Within r2SCAN, substitutional selenium on the phosphorus site (SeP) in AlB3P2Sb2 in Cmm2 (sublattice concentration 1/8) is found to have an electronic density of states near the Fermi level (within about 0.4 eV) of 0.114 states/eV per atom.
ordered AlP0.5As0.5 in R3m was studied in SevenNet-0 (machine-learned potential), where its atomic volume equals 22 Å^3/atom.